First-principles data

When a Zn atom (bonded to 4 O and 1 H; to 4 O without the defect; 2.01 Å from the defect) at interstitial H (charge -1; as H on metal; nearest metals Ga at 1.6 Å, Zn at 2.0 Å, Ga at 2.8 Å, In at 3.0 Å and Ga at 3.3 Å) in amorphous InGaZnO4 is calculated with HSE06 on r²SCAN geometries (remark: such values missed their lab check; a learned potential made the glass; usually not the lowest form at this charge; includes a lasting rearrangement of the glass), the ⁶⁷Zn quadrupolar coupling constant C_Q is -28.7 MHz.